DFT results

At the ωB97M-V/SMD//B3LYP-D4 with 12 explicit outer waters and a learned potential's vibrations level, the aqueous conversion of [In(C3H3O4)(H2O)5]²⁺ (octahedral, singlet, ligand bound by 1 carboxyl O, protonated at carboxyl O) to [In(C3H3O4)(H2O)6]²⁺ (capped trigonal prismatic, singlet, ligand bound by 1 carboxyl O, protonated at carboxyl O) (balanced by liquid water; ligand, in any protonation state: malonate) (remark: not checked against measurements; unsure by about 10 kJ/mol) shows a ΔG°(25 °C) of 29.0 kJ/mol.
According to r²SCAN, a hydroxyl's O at interstitial H (charge +1) in amorphous In-Ga-Zn oxide (In:Ga:Zn = 3:1:2) (remark: such values missed their lab check; a learned potential made the glass; some sites aren't minima in HSE06; some sites include a lasting rearrangement of the glass) has an unsigned ¹⁷O QCC (C_Q), avg. of 22 sites of 5.37 MHz, a smallest magnitude of C_Q = e²qQ/h for ¹⁷O among 22 sites of 2.44 MHz, a maximum magnitude of the ¹⁷O quadrupolar coupling constant C_Q over 22 sites of 6.91 MHz, a 1σ width of the distribution of oxygen-17 quadrupolar coupling (C_Q) magnitudes over 22 sites of 1.10 MHz, a size of the quadrupole coupling C_Q of ¹⁷O (mean over the 3 sites where it's bonded to 2 In) of 5.69 MHz and a ¹⁷O NMR quadrupolar coupling magnitude abs(C_Q), averaged over the 7 sites with 2 O–In and 1 O–Zn bonds each of 5.42 MHz.